Computed values

MnCuSn [Pnma] by DFT-PBEsol → bulk modulus B0 104 GPa
La2NiSb [Pnma] by DFT-PBEsol → bulk modulus B0 61 GPa
Ti5WRe4 [P4/mmm], at 4 GPa by MACE-MPA-0 (machine-learned potential) → bulk modulus B0 254 GPa
RhPdIn2 [Fm-3m] by DFT (LDA) → bulk modulus B0 173 GPa
Ti₄C₂TeSe [P-6m2] by SevenNet-l3i5 (machine-learned potential) → bulk modulus B0 139 GPa
Lu₂Si₂S₇ [C2/m] by SevenNet-0 (machine-learned potential) → bulk modulus B0 54 GPa
InGa₄PAs₄ [R3m] by PET-OMAD-S (machine-learned potential) → bulk modulus B0 63 GPa
In₂Al₂As₃Sb [Fmm2] by SevenNet-0 (machine-learned potential) → bulk modulus B0 52 GPa